First-principles data

When the ligand transfer F* + SiH2Cl2 → Cl* + SiH2FCl, which hands Cl to a top Li atom (originally bonded to 5 F) on LiF surface with (100) orientation (1.18 nm² cell) is calculated with r2SCAN+rVV10 (remark: the saddle may be that of another motion), the Cl-Li distance at the transition state (a bond that the reaction forms) is 2.32 Å, the Si-F distance at the transition state (a bond that the reaction forms) is 1.65 Å, the Si-Cl distance at the transition state (a bond that the reaction breaks) is 2.49 Å, the F-Li distance at the transition state (a bond that the reaction breaks) is 3.62 Å and the lower bound on the transition state's imaginary frequency is 67 cm-1.